{"compound": "Se-doped Σ9 (221)[1-10] symmetric tilt grain boundary of fcc Cu", "system": "solute replacing Cu at 3.4 Å from the GB plane, coverage of 1 atom per 0.77 nm²", "method": "r²SCAN", "remark": "this method missed its lab check", "segregation energy from substitutional solution in bulk copper (negative when the solute is bound) [eV]": 0.02}